DFT results

hydroxylated α-Al2O3(0001) surface with 15.3 bridging OH groups per nm², Ga atom (bonded to 3 F, and to O of the surface) of intact adsorbed GaF3, coverage 0.73 per nm² / r²SCAN ΔSCF on r²SCAN+rVV10 geometries (remark: not checked against measurements) / core-level Ga 2p3/2 binding-energy shift (relative to Ga bonded to 3 F in gaseous GaF3): -4.00 eV / initial-state part of the Ga 2p3/2 shift (relative to Ga bonded to 3 F in gaseous GaF3): -2.54 eV / final-state (screening) part of the Ga 2p3/2 shift (relative to Ga bonded to 3 F in gaseous GaF3): -1.46 eV
amorphous InGaZnO4 with 6.9 OH per nm², surface Ga atom (bonded to 3 O, and to O of the adsorbate; 1.3 Å below the adsorbate-free surface's top heavy atom) beside reacted hexafluoroacetylacetone (enol) (split into C5HF6O2 (on Ga) and H (on O)), coverage 0.86 per nm² / r²SCAN ΔSCF on r²SCAN+rVV10 geometries (remark: its lab check passed, but had no case like this; one small patch, and a learned potential made the glass; the surface is metastable, as it has a lower form; other products may be lower) / core-level Ga 2p3/2 binding-energy shift (relative to the substrate's own line): 0.93 eV / initial-state part of the Ga 2p3/2 shift (relative to the substrate's own line): 0.56 eV / final-state (screening) part of the Ga 2p3/2 shift (relative to the substrate's own line): 0.37 eV